r²SCAN run on InBa₂ [I4/mmm] finished: volume = 48.8 Å³ per atom
r²SCAN run on FeMoWB₂ [Imm2] finished: states at the Fermi level per eV per atom of its element (W 5d) = 0.44, states at the Fermi level per eV per atom of its element (Mo 4d) = 0.53, states at the Fermi level per eV per atom of its element (Fe 3d) = 0.77, states at the Fermi level per eV per atom of its element (B 2p) = 0.071